r²SCAN predicts that monoclinic Co3PdSiGe3 in Cm has a lattice constant a of 11.66 Å, a lattice constant b of 3.584 Å and a lattice constant c of 5.441 Å.

r²SCAN gives a (1 0 1) slab of tetragonal Ga10NiLa2 in I4/mmm (12.7 Å thick film) a work function of 4.16 eV.

r²SCAN gives CaPb2 in Pnma a density of 8.131 g/cm³, a mean distance to the nearest neighbour of 3.214 Å, a lattice constant a of 9.193 Å, a lattice constant b of 6.966 Å, a lattice constant c of 11.60 Å and a mean distance from Ca to its 9 nearest neighbours of 3.434 Å.

rVV10 predicts that neutral V(Pd) (site 1 of 2) in triclinic Pd3Zr2Te10 in P-1 (30-atom host supercell) has a density of states within about 0.4 eV of the Fermi level of 0.475 states/eV per atom.

TM predicts that a (0 0 1) slab of cubic BiNiSe in P213 (12.3 Å thick film) (remark: doubtful: it includes the strain energy of another functional's geometry) has a surface energy of 0.71 J/m².

r²SCAN gives triclinic GaAl3Ba6Ge2Si2 in P1 a mean distance from Ga to its 3 nearest neighbours of 2.560 Å.

PBEsol+DMFT predicts that tetragonal RhCo5Mn2Ti8 in I4/mmm has a largest lasting moment of a d shell in the paramagnet of 0.531 μB, a largest instantaneous moment of a d shell of 1.803 μB and a mass enhancement of the quasiparticles of 1.462.

HISS gives a (0 1 0) slab of orthorhombic Al3Ga2As4Sb in Imm2 (8.2 Å thick film) a theoretical smallest direct gap of 1.919 eV.